Simulation summary

When a Ga atom (bonded to 5 O; 3.89 Å from the defect) at an O vacancy holding one H (charge +1; as H on metal; the missing O was bonded to 3 Ga; nearest metals Ga at 1.8 Å, Ga at 1.9 Å, Ga at 2.4 Å, Ga at 3.3 Å and Ga at 3.6 Å) in Ga$_2$O$_3$ with an amorphous structure is calculated with HSE06 on r2SCAN geometries (remark: such values missed their lab check; a learned potential made the glass), the quadrupole coupling C_Q of ⁷¹Ga is -18.1 MHz.
When a Ga atom (neighbours O at 1.84, 1.84, 1.86 and 1.88 Å; nearest metal Ga at 2.98 Å; 2.39 Å from the defect) at interstitial H (charge +1; as a hydroxyl; nearest metals Ga at 2.4 Å, Zn at 2.5 Å, Zn at 2.7 Å, Zn at 2.8 Å and Ga at 2.9 Å) in amorphous InGaZnO4 is calculated with LAK on r2SCAN geometries (remark: such values missed their lab check; a learned potential made the glass; includes a lasting rearrangement of the glass), the quadrupole coupling C_Q of ⁷¹Ga is 13.8 MHz and the field-gradient asymmetry η is 0.62.
We ran LAK on r2SCAN geometries on a Ga atom (bonded to 4 O; to 5 O without the defect; 3.46 Å from the defect) at an O vacancy holding two H (charge 0; as two H on metals; the missing O was bonded to 1 In and 3 Ga; nearest metals Ga at 2.1 Å, Ga at 2.1 Å, In at 2.3 Å, Ga at 2.8 Å and In at 3.5 Å) in amorphous oxide of In and Ga in the atomic ratio 1:5 (remark: such values missed their lab check; a learned potential made the glass) and found that its quadrupole coupling C_Q of ⁷¹Ga is -26.4 MHz.
We ran HSE06 on r2SCAN geometries on a Ga atom (neighbours O at 1.85, 1.87 and 1.88 Å; H at 1.61 Å; nearest metal Zn at 2.85 Å; 1.61 Å from the defect) at an O vacancy holding one H (charge -1; as H on metal; the missing O was bonded to 1 Ga and 2 Zn; nearest metals Zn at 1.6 Å, Zn at 1.9 Å, Ga at 2.0 Å, Zn at 2.9 Å and Ga at 3.3 Å) in a-InGaZnO (In:Ga:Zn = 1:1:2) (remark: such values missed their lab check; a learned potential made the glass; it may ionize in a larger cell; metals trap two of the electrons, and in HSE06 such forms are almost never as stable as charge +1) and found that its quadrupole coupling C_Q of ⁷¹Ga is -3.8 MHz and its field-gradient asymmetry η is 0.55.
When a Ga atom (bonded to 5 O; to 4 O without the defect; 3.01 Å from the defect) at an O vacancy holding two H (charge +2; as one H on metal and a hydroxyl; the missing O was bonded to 3 In and 1 Ga; nearest metals Ga at 1.7 Å, In at 2.3 Å, In at 2.6 Å, In at 2.9 Å and In at 3.3 Å) in a-InGaZnO (In:Ga:Zn = 3:1:1) is calculated with LAK on r2SCAN geometries (remark: such values missed their lab check; a learned potential made the glass; the sign means little, as η is near 1), the quadrupole coupling C_Q of ⁷¹Ga is -16.1 MHz.
We ran HSE06 on r2SCAN geometries on a Ga atom (bonded to 4 O at 1.82 to 1.89 Å) in a-InGaZnO (In:Ga:Zn = 2:1:1) (pristine structure from quench run 3) (remark: such values missed their lab check; a learned potential made the glass) and found that its quadrupole coupling C_Q of ⁷¹Ga is 8.7 MHz.
When a Ga atom (bonded to 5 O; 2.51 Å from the defect) at interstitial H (charge +1; as a hydroxyl; nearest metals Ga at 2.5 Å, Ga at 2.6 Å, Ga at 2.6 Å, In at 2.8 Å and In at 2.9 Å) in amorphous In-Ga oxide (In:Ga = 2:1) is calculated with LAK on r2SCAN geometries (remark: such values missed their lab check; a learned potential made the glass), the quadrupole coupling C_Q of ⁷¹Ga is -23.7 MHz.
When a Ga atom (bonded to 4 O; 3.38 Å from the defect) at an O vacancy holding one H (charge +1; as H on metal; the missing O was bonded to 1 In and 2 Ga; nearest metals Zn at 2.0 Å, In at 2.3 Å, Ga at 2.7 Å, Ga at 3.1 Å and Ga at 3.4 Å) in a-InGaZnO (In:Ga:Zn = 1:4:1) is calculated with HSE06 on r2SCAN geometries (remark: such values missed their lab check; a learned potential made the glass; includes a lasting rearrangement of the glass), the quadrupole coupling C_Q of ⁷¹Ga is -10.7 MHz.
We ran LAK on r2SCAN geometries on a Ga atom (bonded to 5 O; 3.17 Å from the defect) at an O vacancy holding one H (charge -1; as H on metal; the missing O was bonded to 3 Ga; nearest metals Ga at 1.5 Å, Ga at 1.7 Å, Ga at 2.1 Å, Ga at 3.2 Å and Ga at 3.4 Å) in amorphous oxide of Ga and Zn in the atomic ratio 5:1 (remark: such values missed their lab check; a learned potential made the glass; metals trap two of the electrons, and in HSE06 such forms are almost never as stable as charge +1) and found that its quadrupole coupling C_Q of ⁷¹Ga is 19.7 MHz.
When a Ga atom (with a share of the trapped electrons; neighbours O at 1.90, 1.98, 2.03 and 2.18 Å; nearest metal Ga at 2.53 Å; 1.55 Å from the defect) at an O vacancy holding one H (charge -1; as H on metal; the missing O was bonded to 3 Ga; nearest metals Ga at 1.4 Å, Ga at 1.6 Å, Ga at 2.2 Å, Ga at 3.4 Å and Zn at 3.4 Å) in amorphous oxide of Ga and Zn in the atomic ratio 2:1 is calculated with LAK on r2SCAN geometries (remark: such values missed their lab check; a learned potential made the glass; metals trap two of the electrons, and in HSE06 such forms are almost never as stable as charge +1), the quadrupole coupling C_Q of ⁷¹Ga is -19.4 MHz and the field-gradient asymmetry η is 0.47.
When a Ga atom (bonded to 5 O; 3.12 Å from the defect) at interstitial H (charge +1; as a hydroxyl; nearest metals Zn at 2.4 Å, In at 2.5 Å, In at 2.8 Å, Ga at 2.9 Å and Zn at 2.9 Å) in a-InGaZnO (In:Ga:Zn = 1:3:2) is calculated with HSE06 on r2SCAN geometries (remark: such values missed their lab check; a learned potential made the glass; the sign means little, as η is near 1), the quadrupole coupling C_Q of ⁷¹Ga is 12.5 MHz.
We ran r2SCAN on a Ga atom (bonded to 4 O; 2.51 Å from the defect) at an O vacancy holding one H (charge +1; as H on metal; the missing O was bonded to 2 Ga and 2 Zn; nearest metals Ga at 1.8 Å, Zn at 2.0 Å, Ga at 2.5 Å, Zn at 2.7 Å and Zn at 2.9 Å) in amorphous oxide of Ga and Zn in the atomic ratio 1:1 (remark: such values missed their lab check; a learned potential made the glass) and found that its quadrupole coupling C_Q of ⁷¹Ga is 16.4 MHz and its field-gradient asymmetry η is 0.68.